Calculated properties

We ran r2SCAN+rVV10 on a free-standing (110)-cut membrane of rutile-structured GeO2 (P42/mnm) comprising 4 cationic layers (2×1 slab, +1 O (as peroxide) per surface per 36 Å² cell) (remark: not checked against measurements) and found that its spacing between cation layers 1 and 2 (counted from the surface, mean of both faces) is 3.121 Å and its spacing between cation layers 2 and 3 (counted from the surface, mean of both faces) is 3.121 Å.

We ran r2SCAN+rVV10 on a free-standing (011) film of 8 cation layers cut from polar orthorhombic (Pca21) ZrO2 (polar axis c, bare) (remark: not checked against measurements; it may have no barrier to the lower form; only metastable) and found that its spacing between cation layers 1 and 2 (counted from the polarization's positive face) is 1.342 Å, its spacing between cation layers 2 and 3 (counted from the polarization's positive face) is 2.065 Å, its spacing between cation layers 3 and 4 (counted from the polarization's positive face) is 1.692 Å, its spacing between cation layers 4 and 5 (counted from the polarization's positive face) is 2.069 Å, its spacing between cation layers 5 and 6 (counted from the polarization's positive face) is 1.494 Å and its spacing between cation layers 6 and 7 (counted from the polarization's positive face) is 2.072 Å.

We ran r2SCAN+rVV10 on a free-standing (100) film of 6 cation layers cut from cubic (fluorite, Fm-3m) CeO2 (with 1 × (O added as a peroxide) on each face per 29 Å² cell) (remark: not checked against measurements) and found that its spacing between cation layers 1 and 2 (counted from the surface, mean of both faces) is 2.721 Å, its spacing between cation layers 2 and 3 (counted from the surface, mean of both faces) is 2.720 Å and its spacing between cation layers 3 and 4 (counted from the surface, mean of both faces) is 2.716 Å.

When a substrate-free HfO2 film with a thickness of 6 cation layers, cut parallel to the (001) plane of the polar Pca21 crystal (2 H2O added per 26 Å² cell on each of the two surfaces, polar c axis, (+) and (−) faces those of the as-cut slab) is calculated with r2SCAN+rVV10 (remark: not checked against measurements; the film left that phase as it relaxed, and what it became depends on the search), the spacing between cation layers 1 and 2 (counted from the polarization's positive face) is 2.765 Å, the spacing between cation layers 2 and 3 (counted from the polarization's positive face) is 2.326 Å, the spacing between cation layers 3 and 4 (counted from the polarization's positive face) is 2.807 Å, the spacing between cation layers 4 and 5 (counted from the polarization's positive face) is 2.321 Å and the spacing between cation layers 5 and 6 (counted from the polarization's positive face) is 2.777 Å.